| formula | symmetry | system | theory | remark | E_f [eV] |
|---|---|---|---|---|---|
| monoclinic Ga2In3PAs4 | Cm, #8 | neutral antisite gallium on the indium sublattice (next to 2 As and 2 P), 30-atom host supercell, chemical potentials taken from the elemental phases | LDA | doubtful: it includes the strain energy of another functional's geometry | -0.03 |
| trigonal GaTl2LiF6 | P-3m1, #164 | neutral fluorine monovacancy, 30-atom host supercell, chemical potentials taken from the elemental phases | GGA-PBEsol | - | 5.15 |
| rhombohedral FeBi2TiO6 | R3, #146 | neutral oxygen monovacancy (4-fold site), 30-atom host supercell, chemical potentials taken from the elemental phases | HSE | - | 3.81 |
| tetragonal Ge11Si | P-4m2, #115 | neutral silicon monovacancy, germanium-rich, 48 atoms/cell | SOGGA | doubtful: it includes the strain energy of another functional's geometry | 2.47 |
| Pt5GaAs | P4/mmm | neutral Pt-on-As antisite, 28-atom cell, from the pure elements | HSE | doubtful: it includes the strain energy of another functional's geometry | 2.78 |
| MgZrGe2O7 | C2 | neutral O interstitial, 33-atom cell, from the pure elements | r²SCAN+rVV10 | - | 2.18 |
| BaCu2P2 | P4/nmm | neutral H interstitial, 30-atom cell, from the pure elements | GGA-PBEsol | - | 0.16 |
| orthorhombic InSc2F7 | Cmmm, #65 | neutral fluorine self-interstitial, 30-atom host supercell, chemical potentials taken from the elemental phases | HSE | - | -1.78 |
| LaIr2Zn2B | P4/mmm | neutral Zn-on-B antisite, 24-atom cell, from the pure elements | r²SCAN+D3(BJ)-ATM | - | 2.27 |
| tetragonal Al2AuPtCa | P4/nmm, #129 | neutral aluminum self-interstitial, 30-atom host supercell, chemical potentials taken from the elemental phases | r²SCAN | doubtful: a label or description may not fit the structure that was computed | 1.09 |
| rhombohedral AlSc2YN4 | R-3m, #166 | neutral nitrogen monovacancy (next to 3 Sc and 3 Y), 32-atom host supercell, chemical potentials taken from the elemental phases | SCAN | doubtful: it includes the strain energy of another functional's geometry | 4.32 |
| monoclinic Al7Pd2Hf3 | C2/m, #12 | neutral antisite palladium on the hafnium sublattice (20-fold site), 36-atom host supercell, chemical potentials taken from the elemental phases | PET-OMAD-S (machine-learned potential) | - | 1.46 |
| tetragonal Al2Ga2Yb | I4/mmm, #139 | neutral antisite aluminum on the ytterbium sublattice, 25-atom host supercell, chemical potentials taken from the elemental phases | GGA-PBEsol | - | 2.84 |
| cubic RhRuNbSc | F-43m, #216 | neutral antisite scandium on the rhodium sublattice, 32-atom host supercell, chemical potentials taken from the elemental phases | vdW-DF2 | doubtful: it includes the strain energy of another functional's geometry | 2.10 |
| Ba2Zn3In2 | C2/m | neutral Zn interstitial, 28-atom cell, from the pure elements | SevenNet-0 (machine-learned potential) | doubtful | 0.08 |
| tetragonal Hg2CdS3 | I-4m2, #119 | neutral cadmium monovacancy, 30-atom host supercell, chemical potentials taken from the elemental phases | MS-B86bl | doubtful: it includes the strain energy of another functional's geometry | 3.29 |